DFT results

We ran r2SCAN on Zr3TiGe5 [P6_3/mcm] and found that its calculated band gap is 0.00 eV.

When Ra2GeO4 [Pnma] is calculated with HSE06, the calculated band gap is 5.19 eV.

We ran an optimally tuned hybrid on alpha-NaAlO2 [R-3m] and found that its calculated band gap is 8.73 eV.

We ran HSE06 on KBiTe2 [R-3m] and found that its calculated band gap is 1.65 eV.

When antifluorite Rb2Se is calculated with r²SCAN+rVV10, the calculated band gap is 2.12 eV.

We ran HSE06 on ZnB6N6 [Pmm2] and found that its calculated band gap is 0.00 eV.

When LaYO3 [Pnma] is calculated with HSE06, the calculated band gap is 3.92 eV.

When TaO(AsO4) [C2/c] is calculated with an optimally tuned hybrid with spin-orbit coupling, the calculated band gap is 6.04 eV.

When CaY3ZnInSe8 [R3m] is calculated with HSE06, the calculated band gap is 0.83 eV.

We ran HSE06 on CrSi11O25 [P1] and found that its calculated band gap is 4.50 eV.

When Na10H(CH3)(CN2)4 [P-1] is calculated with HSE06, the calculated band gap is 4.85 eV.

When V2Ga2C [P63/mmc] is calculated with r2SCAN, the calculated band gap is 0.00 eV.

We ran an optimally tuned hybrid with spin-orbit coupling on guanajuatite (Bi2Se3) and found that its calculated band gap is 0.76 eV. Experiment gives Bi2Se3 (tetradymite, R-3m) a band gap of 0.27 eV (298 K).

When Sr15SiO16 [R3m] is calculated with HSE06, the calculated band gap is 2.21 eV.

We ran HSE06 on Ca15Mg6Sb4As2S12 [C2/m] and found that its calculated band gap is 1.57 eV.

When ZnGa2TeSe3 [P1] is calculated with HSE06, the calculated band gap is 2.19 eV.

We ran r2SCAN on NiCu4Al [P-6] and found that its calculated band gap is 0.00 eV.

We ran r²SCAN+U on BeV2O6 [C2] and found that its calculated band gap is 2.91 eV.

When Lu11AgTa4O28 [P1] (without spin polarization) is calculated with r²SCANh, the calculated band gap is 1.84 eV.

We ran HSE06 on K2Pb2Te3 [C2/c] and found that its calculated band gap is 1.17 eV.

We ran HSE06 on TlMg7RhSn15O40 [P1] and found that its calculated band gap is 1.71 eV.

We ran HSE06 on KTl4In5Se10 [I4/mcm] and found that its calculated band gap is 1.37 eV.

When HfSi3S8 [P2_1] is calculated with r²SCAN+rVV10, the calculated band gap is 1.73 eV.

When Ir8Zn4GaSi3 [P4/mmm] is calculated with r2SCAN, the calculated band gap is 0.00 eV.